[transition-state theory with Eckart tunneling on ωB97M-V//ωB97X-D3(BJ)] the gas-phase abstraction RhCl(CO)2 + CH3 → Rh(CO)2 + CH3Cl (remark: not checked against measurements; the pair may be trapped as a complex): log₁₀ of the rate coefficient in cm³ molecule⁻¹ s⁻¹ at 100 °C in the high-pressure limit = -17.7, log₁₀ of the rate coefficient in cm³ molecule⁻¹ s⁻¹ at 200 °C in the high-pressure limit = -16.8, log₁₀ of the rate coefficient in cm³ molecule⁻¹ s⁻¹ at 300 °C in the high-pressure limit = -16.2, log₁₀ of the rate coefficient in cm³ molecule⁻¹ s⁻¹ at 400 °C in the high-pressure limit = -15.7
[r2SCAN on r2SCAN+rVV10 geometries] Ru(0001), with a quarter layer of O in hcp hollows (2×2), C atom (in C2H6N; bonded to 3 H and N; C-N 1.47 Å) of the adsorbed product of the step SiMe3(NMe2) → SiMe3* + NMe2*, coverage 0.99 per nm² (remark: the product may have lower forms): ground-state q_Bader(C) = 0.29 e, QTAIM charge of C in the presence of the core hole, including the hole's charge = -0.79 e, Bader electron gain ΔN of the adsorbate in response to core ionization (overestimates the transferred charge) = 0.50
[r2SCAN+rVV10] 4H-SiC(11-20), otherwise H-terminated, reaction C2H2(g) → C2H2* (addition to dangling bonds; one C atom bonds to each site) at two top atoms that surface each other across a trough (bare Si and bare C), cell cross-section 1.07 nm² parallel to the surface (remark: not checked against measurements): ΔE_rxn from the separated reactants to the product = -4.84 eV
[DFT-r2SCAN] baddeleyite (ZrO2), carbon–nitrogen defect pair (C_O–N_O), charge +1, on the O site with 3 Zr at 2.05 to 2.16 Å, atom: N with 1 C at 1.28 Å and 3 Zr at 2.15 to 2.68 Å, part of the defect: N Bader charge q (ground state) = -1.54 e
[RPBE-D3//r2SCAN+rVV10] MoCl5 adsorbed on fluorinated monoclinic HfO2(-111), with 18.3 F per nm², coverage 0.76 per nm², intact (remark: not checked against measurements; the surface is metastable, as it has a lower form; a bond of the surface opens): energy of adsorption, negative when adsorption is favorable = -0.31 eV
[DFT-r2SCAN] reduced-density amorphous InGaZnO4 (ρ = 5.24 g cm⁻³), O atom (bonded to 1 In and 2 Zn; 3.07 Å from the defect) at an O vacancy holding one H (charge +1; as H on metal; the missing O was bonded to 2 Ga and 1 Zn; nearest metals Ga at 1.8 Å, Zn at 2.0 Å, Ga at 2.7 Å, Zn at 3.1 Å and Zn at 3.6 Å) (remark: not checked against measurements; a learned potential made the glass; without the cell's charged background, about 0.2 eV higher per unit of positive charge; with the core hole its sign may differ): O 1s binding energy shift in the initial-state approximation, relative to the O mean in the pristine film = -0.64 eV, O 1s BE shift (initial state only, same atom, defective minus pristine) = -0.04 eV
[r2SCAN+rVV10] GaN(11-20) surface without adsorbates, reaction Al (adatom) + Ga (top layer) → Al (top layer) + Ga (adatom) (incorporation of an adatom), cell cross-section 1.14 nm² parallel to the surface (remark: not checked against measurements; includes a rearrangement of the surface): incorporation energy E_inc, negative for favourable incorporation = -1.74 eV
[dielectric-dependent r2SCAN hybrid on r2SCAN geometries] C in Fd-3m, cubic, 30° Shockley partials, Burgers vector 1/6⟨112⟩, line along ⟨110⟩, glide plane (111), core structure: glide set, with its core atoms paired along the line, dipole array with cores 11 Å apart (remark: the same calculation in HSE06 missed its lab check): topmost filled level measured from the top of the bulk valence band, at a bulk gap of 5.59 eV = 0.07 eV, lowest unoccupied level relative to the bulk VBM (bulk band gap 5.59 eV) = 5.40 eV
[DFT-r2SCAN] Si, carbon–gallium defect pair (C_Si–Ga_Si), charge state -1, C_3v symmetry: average C–Si bond length (3 bonds of the defect C, 64-site supercell, single k-point) = 1.979 angstrom, total magnetic moment (spin contribution) = 0 μ_B
[DFT-HSE06] beta-Si3N4, phosphorus–hydrogen defect pair (P_Si–H_i), charge +1, spin 1/2, about C1 symmetry, nucleus: H with 5 N at 2.41 to 2.75 Å and 3 Si at 2.66 to 2.70 Å, part of the defect and with the most spin (remark: this charge is never the stable one): isotropic component of the ¹H hyperfine tensor = 1378 MHz, T(¹H) (A∥ = A_iso + 2T) = 1.12 MHz, net spin within the atom's Voronoi cell = 0.816 electrons, integrated s spin density inside the atomic PAW sphere = 0.368 electrons, integrated p spin density inside the atomic PAW sphere = 0.001 electrons
[r2SCAN+rVV10] bare NiSi(010), in the setting Pnma, whose b is the shortest axis, C atom (in C2F3O; bonded to O and C, and to Si and Ni of the surface) of reacted CF3COOH (split into OH (on Si) and C2F3O (on Ni and Si)), coverage 0.89 per nm² (remark: the thin slab distorts; the surface is metastable, as it has a lower form; other products may be lower): bond distance R(C–O) = 1.39 angstrom, d_C-C = 1.50 angstrom, adsorbate–surface C–Si bond length = 1.86 angstrom, adsorbate–surface C–Ni bond length = 2.11 angstrom, height relative to the topmost heavy atom of the surface before adsorption = 1.3 angstrom
[transition-state theory on r2SCAN+rVV10] bare NiAl(110) slab, HfCl4 adsorbed, 0.92 nm² periodic slab, gas held at 10 Pa (remark: not checked against measurements): lg θeq for molecular adsorption at 250 °C, with no reactions considered = 0.0
[DFT-r2SCAN] TaSi2 in P6_222, hexagonal, copper substituting for silicon: ΔV_rel, 243-site supercell = 1.2 Å^3, nearest defect atom–Si distance = 2.49 angstrom, off-center displacement of the Cu defect atom = 0.06 angstrom, net atomic charge of the Cu defect atom from Bader analysis = -0.32 e
[r2SCAN+rVV10] methylated amorphous SiO2 as a model for SiOCH, with 2.8 Si–CH3 nm⁻² and 1.4 OH nm⁻², reaction O-H* + Ru(EtCp)(dmpd) → O-Ru(EtCp)* + Hdmpd (Ru(EtCp)(dmpd) = (2,4-dimethylpentadienyl)(ethylcyclopentadienyl)ruthenium) at a full inhibitor layer of acetic acid (bound by AcOH + OH* → C2H3O2* + H2O; 0.7 per nm²), cell footprint 1.45 nm² (remark: one patch of a glass that a learned potential made; the slab may have a lower form): reacting H-C distance at the transition state = 1.44 angstrom, reacting Ru-O distance at the transition state = 2.16 angstrom, reacting O-H distance at the transition state = 1.17 angstrom, TS Ru–C distance (reacting, shortest of 5) = 2.15 angstrom, maximum reacting Ru-C separation at the transition state among 5 = 3.51 angstrom
[harmonic transition-state theory on r2SCAN+rVV10//rev-vdW-DF2] reaction Si(CH3)(OC(CH3)(CHC(CH3)(O)))* → acac* + SiCH3* on Co(0001), acac: acetylacetonate (remark: the same calculation in rev-vdW-DF2 missed its lab check on barriers): base-10 logarithm of the forward reaction rate constant in s⁻¹ at 200 °C = 5.3, base-10 logarithm of the forward reaction rate constant in s⁻¹ at 300 °C = 6.6, base-10 logarithm of the forward reaction rate constant in s⁻¹ at 400 °C = 7.5, log10 kb (s⁻¹ per site, unit coverages) at 300 °C = 8.4
[PBEsol in Quantum ESPRESSO on r2SCAN+rVV10 geometries] wurtzite-structured GaN(0001) thin film with nitrogen-terminated WN(0001) top and bottom electrodes shorted together, idealized single-domain stack with sharp interfaces, film of 8 cation planes, its in-plane lattice imposed on WN (NiAs prototype) (remark: the same calculation in HSE06 missed its lab check; an electrode reconstructed; in GaN, electron barriers came out too high and hole barriers too low): Schottky barrier for electrons ΦBn (P away from the contact) = 1.23 eV, electron Schottky barrier height with polarization pointing toward the interface = 1.31 eV, hole injection barrier at the electrode from which the polarization points away = 0.71 eV, Schottky barrier for holes ΦBp (P toward the contact) = 0.63 eV